Simulation summary

Al2Lu (Fd-3m), 0.2 at.% excess Lu | PBEsol + dilute-defect thermodynamics (remark: the same calculation in r2SCAN missed its lab check on diffusion in compounds) | Q_eff (E_f + E_m) for diffusion via Al vacancies at 300 °C: 1.81 eV | Q_eff (E_f + E_m) for diffusion via Lu vacancies at 300 °C: 3.89 eV | Q_eff (300 °C, Al antisite-vacancy pair, formation + migration): 7.26 eV | Q_eff (300 °C, Lu antisite-vacancy pair, formation + migration): 1.86 eV | total effective activation energy for diffusion by vacancy pairs (divacancies) at 300 °C, formation plus migration: 4.60 eV | effective activation energy for diffusion via the Al interstitial at 300 °C (formation + migration): 4.50 eV
Al5W (P6322), 0.2 at.% excess Al | RPBE + dilute-defect thermodynamics (remark: the same calculation in r2SCAN missed its lab check on diffusion in compounds) | effective activation energy of Al vacancy diffusion along the c axis at 300 °C (formation + migration): 2.20 eV | total effective activation energy Q_c for diffusion parallel to the c axis by the Al antisite/vacancy defect pair at 300 °C, sum of formation and migration terms: 4.72 eV | c-axis effective activation energy for diffusion mediated by Al interstitials at 300 °C, E_f + E_m: 4.19 eV